Computed values

Q: What does transition-state theory on HSE06-D3(BJ)//r2SCAN+rVV10 (no better than guessing on published processes) give for the initial uptake of bis(ethylcyclopentadienyl)ruthenium after the inhibitor acetylacetone (enol) (100 Pa; a layer with a one-molecule gap in each cell wherever it stays) on wurtzite CoO(0001) with 5.7 bridging OH per nm² (a model of cobalt's native oxide) versus methylated amorphous SiO2 (a model of SiOCH), with 2.8 Si-CH3 and 1.4 OH per nm² (at 10 Pa precursor) (remark: r2SCAN+rVV10 missed its lab check on sticking probabilities; first steps on ideal surfaces, not a film's selectivity; one patch of a glass that a learned potential made; the slab may have a lower form; this approach missed its lab check on selectivity; uptake on SiOCH may be too high; uptake on oxidised Co is rough)?
A: The decimal log of the ratio of uptake rates on oxidized Co and on SiOCH at 250 °C is 6.3 and the decimal log of the ratio of uptake rates on oxidized Co and on SiOCH at 350 °C is 5.1.